Simulation summary

formula  space group  case  functional  remark  surface energy [J/m^2]
VSn(001) surface  I4/mmm  14.8 Å slab  DFT-PBEsol  -  0.70
Co6BSn2  Fm-3m  (111) surface, 12.9 Å film  SevenNet-0 (machine-learned potential)  -  1.38
MoRh2Al(110) surface  P4/mmm  6.0 Å slab  DFT-HSE06  doubtful: it includes the strain energy of another functional's geometry  2.72
TiMoAl2(010) surface  Imm2  10.5 Å slab  DFT-PBEsol  -  2.02
Pd4AuSn  C2/m  (100) surface, 8.4 Å film  PET-OMAD-S (machine-learned potential)  -  1.60
YScIn2N4(110) surface  P4mm  4.7 Å slab  DFT-HSE06  -  0.91
Ca3Al2Ge4(110) surface  C2/m  11.5 Å slab  DFT-PBEsol  -  0.88
CaMg5Se6(010) surface  C2/m  5.9 Å slab  N12  doubtful: it includes the strain energy of another functional's geometry  0.93